{"compound": "amorphous InGaZnO4", "system": "O atom (bonded to 1 In, 1 Ga and 1 Zn; 1.74 Å from the defect) at interstitial H (charge +1; as a hydroxyl; nearest metals Ga at 2.4 Å, Zn at 2.5 Å, In at 2.7 Å, Ga at 2.8 Å and In at 3.1 Å)", "method": "LAK on r²SCAN geometries", "remark": "such values missed their lab check; a learned potential made the glass", "quadrupole coupling C_Q of ¹⁷O [MHz]": 4.06}
{"compound": "amorphous In2O3", "system": "O atom (bonded to 4 In; 3.13 Å from the defect) at an O vacancy holding two H (charge +2; as one H on metal and a hydroxyl; the missing O was bonded to 4 In; nearest metals In at 1.9 Å, In at 2.2 Å, In at 2.3 Å, In at 2.5 Å and In at 3.7 Å)", "method": "r2SCAN meta-GGA", "remark": "such values missed their lab check; a learned potential made the glass", "quadrupole coupling C_Q of ¹⁷O [MHz]": -2.10, "field-gradient asymmetry η": 0.50}